First-principles data

| Crystal | Symmetry | Case | Theory | Remark | Result |
|---|---|---|---|---|---|
| CoAl | Pm-3m | free-standing 1.06 nm diameter [111] nanowire, 38 atoms per repeat, as Al19Co19, 300 K, current along the wire | r2SCAN on rescaled PBEsol geometries | not checked against measurements | Sharvin conductance 4.93 G₀; ballistic conductance normalised to cross-sectional area 0.437 ×10¹⁵ S/m²; Sharvin conductance per unit area relative to the bulk value 1.15; electrical conductivity normalized to the bulk value for the same constant relaxation time 0.779; majority-spin fraction of the ballistic conductance 38 % |
| gaseous OMCTS | - | name: octamethylcyclotetrasiloxane | binary-encounter-Bethe (BEB) theory on Hartree-Fock orbitals with an ωB97M-V threshold | not checked against measurements | total ionization cross section at an incident electron energy of 10 eV 0.0349 Å²; total ionization cross section at an incident electron energy of 12 eV 0.799 Å²; total ionization cross section at an incident electron energy of 15 eV 2.90 Å²; total ionization cross section at an incident electron energy of 20 eV 11.4 Å²; total ionization cross section at an incident electron energy of 30 eV 24.3 Å²; total ionization cross section at an incident electron energy of 50 eV 35.5 Å² |
| P21/c Hf0.5Zr0.5O2 with 6.25% of the cations replaced by Sc, charge-balanced by O vacancies at 1.56% site concentration | - | clamped to the polar phase's (001) plane at 0% biaxial strain, in its own lowest orientation, one quasi-random Hf15Zr15Sc2O63 cell | PBEsol | not checked against measurements | shortest cell edge in the pseudocubic setting 5.034 Å; middle pseudocubic lattice parameter 5.233 Å; length of the longest pseudocubic cell edge 5.278 Å |
| [Ru(NH3)2(H2O)4]²⁺ complex in water | - | octahedral, singlet | ωB97M-V/SMD//B3LYP-D4 with no outer waters | - | lowest Wiberg bond order from Ru to ammonia 0.43; highest Wiberg bond order from Ru to ammonia 0.44; min. Ru–O(aqua) Wiberg bond order (WBO) 0.24; largest Wiberg index between ruthenium and any aqua ligand 0.29 |